Compound	Space group	Functional	Calculated energy band gap [eV]	observed
Hg1 O9 W3	#185	DFT-HSE06	0.92	-
Li3 Mo1 N3	#9	r²SCANh	3.32	-
Ag2 O1	#227	DFT-HSE06	2.15	Ag2 O1 (Pn-3m): band gap 1.46 eV (p-type)
NiW2O6	Immm	r²SCAN+U	0.00	-